Simulation summary

Calculations on TaNb4 [I4/m, No. 87] with MACE-MPA-0 (machine-learned potential) (remark: without LO-TO splitting) yield an ω_max(Γ) of 187 cm^-1.
With Stillinger-Weber (force field), we obtain for Hg4SSe3 [Pmm2, No. 25] (remark: without LO-TO splitting) an ω_max(Γ) of 334 cm^-1.
With DFT-LDA, we obtain for V2PdAu [P4/mmm, No. 123] (remark: without LO-TO splitting) an ω_max(Γ) of 243 cm^-1.
Calculations on RbMg4Sb3 [P4/mmm, No. 123] with r²SCAN+D4 (remark: without LO-TO splitting) yield an ω_max(Γ) of 281 cm^-1.